Simulation summary

HSE06 on r²SCAN+rVV10 geometries gives a 5-layer stack of BN in Ab Ca Ac Ca Ac stacking (sites lettered from the bottom, anions in capitals) (remark: not checked against measurements) a conduction band minimum at M relative to the top vacuum level of -1.023 eV, a projected weight of the lowest-energy conduction band state on layer 1 from the bottom of 6 %, a projected weight of the lowest-energy conduction band state on layer 2 from the bottom of 22 %, a projected weight of the lowest-energy conduction band state on layer 3 from the bottom of 37 %, a projected weight of the lowest-energy conduction band state on layer 4 from the bottom of 28 % and a projected weight of the lowest-energy conduction band state on layer 5 from the bottom of 8 %.
r²SCAN+rVV10 gives a 5-layer stack of WSe2 in AbA BcB CaC BcB CaC stacking (sites lettered from the bottom, anions in capitals) (remark: not checked against measurements) a vacuum-aligned CBM at fractional position 0.56 along Γ→K (top-side vacuum reference) of -3.843 eV, a projected weight of the lowest-energy conduction band state on layer 1 from the bottom of 16 %, a projected weight of the lowest-energy conduction band state on layer 2 from the bottom of 29 %, a projected weight of the lowest-energy conduction band state on layer 3 from the bottom of 26 %, a projected weight of the lowest-energy conduction band state on layer 4 from the bottom of 22 % and a projected weight of the lowest-energy conduction band state on layer 5 from the bottom of 6 %.
r²SCAN+rVV10 gives a 5-layer stack of WS2 in AbA BcB CaC AcA CaC stacking (sites labeled bottom to top, uppercase for anions and lowercase for cations) (remark: not checked against measurements) a vacuum-aligned CBM at fractional position 0.53 along Γ→K (top-side vacuum reference) of -4.103 eV, a projected weight of the lowest-energy conduction band state on layer 1 from the bottom of 16 %, a projected weight of the lowest-energy conduction band state on layer 2 from the bottom of 28 %, a projected weight of the lowest-energy conduction band state on layer 3 from the bottom of 27 %, a projected weight of the lowest-energy conduction band state on layer 4 from the bottom of 21 % and a projected weight of the lowest-energy conduction band state on layer 5 from the bottom of 7 %.
r²SCAN+rVV10 predicts that a van der Waals stack of 5 MoS$_{2}$ monolayers in AbA-BcB-AbA-CaC-AcA registry (sites labeled bottom to top, uppercase for anions and lowercase for cations) (remark: not checked against measurements) has a K-point conduction-band minimum (CBM) measured from the upper-surface vacuum level of -4.387 eV, a projected weight of the lowest-energy conduction band state on layer 1 from the bottom of 0.00 %, a projected weight of the lowest-energy conduction band state on layer 2 from the bottom of 0.00 %, a projected weight of the lowest-energy conduction band state on layer 3 from the bottom of 0.00 %, a projected weight of the lowest-energy conduction band state on layer 4 from the bottom of 100 % and a projected weight of the lowest-energy conduction band state on layer 5 from the bottom of 0.00 %.